First-principles data

In-Ga-Zn oxide (amorphous, 1:3:6 metal atomic ratio), Zn atom (neighbours O at 1.95, 2.04, 2.10 and 2.28 Å; nearest metal Zn at 2.78 Å; 1.68 Å from the defect) at an O vacancy (charge +1; the missing O was bonded to 1 Ga and 3 Zn; nearest metals Zn at 1.7 Å, Zn at 1.7 Å, Zn at 2.5 Å, Ga at 2.8 Å and Zn at 3.1 Å) / r2SCAN (remark: a learned potential made the glass; this form is never the stable one in HSE06) / s-orbital spin population in the atom's PAW sphere: 0.046 electrons / atomic p spin population (PAW sphere): 0.040 electrons / d spin density integrated over the atom's PAW sphere: 0.009 electrons
wz-AlN with a cation-site Y concentration of 16.7%, (0001) film at -1% biaxial strain, one quasi-random Al40Y8N48 cell / LDA (remark: not checked against measurements) / static relative permittivity εr normal to c at constant strain: 9.40 / c-axis static dielectric constant, strain-clamped: 11.48
cubic Pt (#225), freestanding nanowire (growth direction [111], diameter 1.25 nm), 55 atoms per repeat, 300 K, current along the wire / RPBE on rescaled PBEsol geometries (remark: not checked against measurements) / G_ball (ΔEF = -0.2 eV): 10.7 G₀ / G_ball (ΔEF = -0.1 eV): 9.02 G₀ / G_ball (ΔEF = +0.1 eV): 7.98 G₀ / G_ball (ΔEF = +0.2 eV): 6.95 G₀
near-interfacial H_i defect in an a-HfO2/a-InGaZnO4 stack, 5.4 Å into the amorphous InGaZnO4 from interface 2, bonded to 1 O at charge +1, bonded to 1 O at charge -1, Fermi level at the VBM of amorphous InGaZnO4, against H2 molecules / r2SCAN (remark: one site in one model; the H stays a proton, with its electrons on the stack's own atoms; not checked against measurements) / defect formation energy in charge state 0: 0.65 eV / defect formation energy in charge state -1: 2.15 eV
the gas-phase reaction Si(CH3)3(OCH3) + Si(OH)(NH2)3 → Si(CH3)3(OSi(NH2)3) + CH3OH, second reactant: a molecular model of a silanol on nitride; surface modeled: silicon nitride / PBE0-D3(BJ)//ωB97X-D3(BJ) (remark: not checked against measurements) / enthalpy of reaction at 298 K: -20.4 kJ/mol
amorphous In-Zn mixed oxide with a molar In-to-Zn ratio of 1:5, In atom (bonded to 6 O; 3.94 Å from the defect) at interstitial H (charge -1; as H on metal; nearest metals Zn at 1.7 Å, Zn at 1.7 Å, In at 2.7 Å, In at 3.0 Å and Zn at 3.0 Å) / LAK on r²SCAN geometries (remark: such values missed their lab check, which had only other elements; a learned potential made the glass; usually not the lowest form at this charge) / ¹¹⁵In NMR quadrupolar coupling parameter C_Q: 145 MHz
In-Ga-Zn oxide (amorphous, 1:2:1 metal atomic ratio), H atom (neighbours In at 1.88 Å (which has 4 O), In at 2.08 Å (5 O); nearest O at 2.77 and 2.81 Å) at an O vacancy holding one H (charge +1; as H on metal; the missing O was bonded to 2 In and 1 Ga; nearest metals In at 2.0 Å, In at 2.1 Å, Ga at 3.0 Å, In at 3.3 Å and Zn at 3.3 Å) / r2SCAN (remark: such values missed their lab check, which had only other elements; a learned potential made the glass) / ²H QCC (C_Q): 0.058 MHz / asymmetry ηQ of the quadrupole coupling tensor: 0.09
AlCl3(ads) on freestanding ML-WSe2, coverage 0.66 per nm², intact / rev-vdW-DF2//r²SCAN+rVV10 (remark: not checked against measurements; counts from the monomer, though the vapour can be largely dimers) / electronic adsorption energy ΔE_ads, exothermic negative: -0.69 eV
O vacancy with added H near the amorphous Al2O3/amorphous InGaZn4O7 interface, 6.4 Å into the amorphous InGaZn4O7 from interface 1 / TASK (remark: one site in one model; the glass itself may hold the carrier; the passivant doesn't stay bonded at the defect; includes a wider rearrangement of the stack; the same calculation in HSE06 missed its lab check) / (+3/+1) charge transition level above the a-InGaZn4O7 VBM: 1.29 eV
wurtzite AlN co-doped with Be (12.5% of cation sites) and Hf (12.5% of cation sites), stress-free, one quasi-random Al36Be6Hf6N48 cell / r²SCAN+rVV10 (remark: this method missed its lab check) / ε∞,⊥: 4.71 / high-frequency dielectric constant parallel to the c axis: 4.96
amorphous InGaZnO4 of low density (5.24 g/cm³), O atom (bonded to 1 In, 1 Ga and 1 Zn; 3.24 Å from the defect) at interstitial H (charge -1; as a hydroxyl; nearest metals Ga at 2.5 Å, In at 2.8 Å, Zn at 3.1 Å, Ga at 3.2 Å and Zn at 5.4 Å) / r2SCAN (remark: not checked against measurements; a learned potential made the glass; it may ionize in a larger cell; metals trap two of the electrons, and in HSE06 such forms are almost never as stable as charge +1; includes a lasting rearrangement of the glass; without the cell's charged background, about 0.2 eV higher per unit of positive charge; with the core hole its sign may differ) / O 1s binding energy shift without final-state effects, relative to the O average in the defect-free film: 0.09 eV / initial-state O 1s core-level binding energy shift relative to the same atom in the defect-free structure: -0.57 eV
WCl6 on the bare iridium (111) surface, coverage 0.98 per nm², intact / rev-vdW-DF2 (remark: the same calculation in r2SCAN+rVV10 missed its lab check; at best metastable, as a reacted form is lower in r2SCAN+rVV10) / electronic adsorption energy ΔE_ads, exothermic negative: -2.59 eV
ZrO2 in the tetragonal P42/nmc structure with Ba replacing 3.12% of the cations, charge-balanced by vacancies on 1.56% of the O sites, clamped to the polar phase's (001) plane at +1% biaxial strain, in its own lowest orientation, one quasi-random Zr31BaO63 cell / PBEsol (remark: not checked against measurements; the tetragonal cell is distorted, and is tetragonal only on average) / calculated energy band gap (counting any defect levels): 3.9 eV
first transition state in the aqueous cleavage of the Si-Si bond of SiH(GeH3)2-SiH3 (a cluster model of SiGe) by OH⁻, 3 further explicit waters, etchant at 1 mol/L, associative path; at this point: Si-O forms / ωB97M-V/SMD//B3LYP-D4 / Wiberg index of the scissile Si–Si bond to the leaving group: 0.99 / intrinsic atomic orbital partial charge on the central silicon atom: 0.24 e / IAO atomic charge on the departing Si atom: 0.40 e / forming-bond Si–O Wiberg index: 0.14
reaction Mo(N(CH3)2)4* → Mo(CH3NCH2)(N(CH3)2)3* + H* on Si-terminated hexagonal MoSi2(10-11) / optB88-vdW//rev-vdW-DF2 (remark: this method puts whole depositions too far uphill) / ΔrE for separately adsorbed species: -0.39 eV
gaseous RuCl2(CO), name: carbonyldichlororuthenium / B2GP-PLYP-D3(BJ)//ωB97X-D3(BJ) (remark: the singlet is spin-contaminated, so the true gap may differ much) / singlet energy relative to the triplet (without ZPE): 0.29 eV